{"compound": "reaction Ru(dmpd)2* + O* → Ru(CH3C(CH)CHC(CH2)CH3)(dmpd)* + OH* on Ru(0001)", "system": "dmpd: 2,4-dimethylpentadienyl", "method": "RPBE//rev-vdW-DF2", "remark": "this method puts whole depositions too far uphill", "reaction energy (each species adsorbed separately) [eV]": -1.10}
{"compound": "TiN", "space_group": "No. 225", "system": "freestanding 0.42-nm-thick (100)-oriented thin film, 2 atomic layers, 300 K, current along [011]", "method": "PBEsol on rescaled r2SCAN geometries", "remark": "not checked against measurements", "ballistic conductance per width [G₀/nm]": 7.47, "ballistic conductance per cross-sectional area [×10¹⁵ S/m²]": 1.38, "ratio to the bulk's ballistic conductance per area": 1.08, "ratio to the bulk's conductivity (at the same constant relaxation time)": 0.919}